Simulation summary

- Ba2LaAu3O6 (space group P4/mmm, no. 123): DFT (PBE) (remark: doubtful: it includes the strain energy of another functional's geometry) heat of formation -1.59 eV per atom
- In2Cu (space group Fm-3m, no. 225): PET-OMat-S (machine-learned potential) heat of formation -0.02 eV per atom
- Hf2TiNiSi4 (space group Pm, no. 6): DFT (PBEsol) heat of formation -0.59 eV per atom
- InScN2 (space group P3m1, no. 156), P3m1 order with 38% unlike pairs: DFT (PBE) (remark: doubtful: it includes the strain energy of another functional's geometry) heat of formation -0.79 eV per atom
- Hf3Au4 (space group R-3, no. 148): SevenNet-0 (machine-learned potential) heat of formation -0.53 eV per atom
- cubic perovskite BaSnO3: vdW-DF-cx heat of formation -2.50 eV per atom
- CdCl2, atomically thin sheet: DFT (PBEsol) heat of formation -1.15 eV per atom
- ZrWB4 (space group P-6m2, no. 187): PET-OMat-S (machine-learned potential) heat of formation -0.47 eV per atom
- FeO (space group Fm-3m), started as rocksalt: r2SCAN meta-GGA (remark: doubtful: it includes the strain energy of another functional's geometry) heat of formation -1.26 eV per atom [experiment: formation enthalpy -272 kJ/mol]
- ScCuS2 (space group P3m1, no. 156): DFT (PBE) heat of formation -1.29 eV per atom
- HfZrN2 (space group P-6m2): vdW-DF-cx (remark: doubtful: it includes the strain energy of another functional's geometry) heat of formation -2.15 eV per atom
- CrCoO3 (space group R3c, no. 161): DFT (PBE) (remark: not the ground state) heat of formation -1.50 eV per atom
- Ba2LaRuO6 (space group C2/m): DFT (PBEsol) heat of formation -2.46 eV per atom
- SnGe2Si7 (space group R3m): DFT (PBE) heat of formation 0.08 eV per atom
- Li2TaNbO6 (space group C2, no. 5): SevenNet-l3i5+D3(BJ) (machine-learned potential) heat of formation -2.56 eV per atom
- Sn3SiGe4 (space group P-43m): WC heat of formation 0.05 eV per atom
- CaMn2Se4 (space group Fd-3m, no. 227): DFT (PBEsol) (remark: doubtful: it includes the strain energy of another functional's geometry) heat of formation -0.65 eV per atom
- rock-salt ScAs (space group Fm-3m): r2SCAN meta-GGA heat of formation -1.61 eV per atom [experiment: formation enthalpy -272.7 kJ/mol (NaCl type, 298 K)]
- Si2GeO6 (space group C222, no. 21): WC heat of formation -2.25 eV per atom
- ScAlBN3 (space group P3m1): MACE-MPA-0 (machine-learned potential) heat of formation -1.00 eV per atom
- Ag3Cu9Sn4 (space group Pm, no. 6): RPBE heat of formation 0.06 eV per atom
- MnFe2NiB2 (space group Fmm2, no. 42): PET-OMat-S (machine-learned potential) heat of formation -0.29 eV per atom
- Cd5S2SeTe2 (space group I-4m2, no. 119): PBE+D3(BJ) (remark: doubtful: it includes the strain energy of another functional's geometry) heat of formation -0.49 eV per atom
- TiN (space group P63/mmc, no. 194): vdW-DF-cx (remark: doubtful: it includes the strain energy of another functional's geometry) heat of formation -1.91 eV per atom [experiment: TiN (NaCl type, Fm-3m): formation enthalpy -336 kJ/mol (298 K)]
- CoNiSi2 (space group Pmm2, no. 25): r2SCAN meta-GGA (remark: doubtful: it includes the strain energy of another functional's geometry) heat of formation -0.39 eV per atom
- K3SbTe4 (space group I-43m, no. 217): DFT (PBE) heat of formation -0.66 eV per atom
- Pb2Zn3SeTe4 (space group Imm2, no. 44): PET-MAD-S 1.6 (machine-learned potential) heat of formation -0.46 eV per atom
- IrAuAg2 (space group Pmm2, no. 25): DFT (PBEsol) heat of formation 0.29 eV per atom
- BeCd2HgSe4 (space group Pmm2, no. 25): MACE-MPA-0+D3(BJ) (machine-learned potential) heat of formation -0.49 eV per atom
- Zr4VN5 (space group R-3m, no. 166): DFT (PBEsol) heat of formation -1.77 eV per atom
- NbSeTe (space group P-3m1): DFT-LDA heat of formation -0.65 eV per atom
- Co5O8 (space group F-43m): DFT (PBEsol) heat of formation -1.02 eV per atom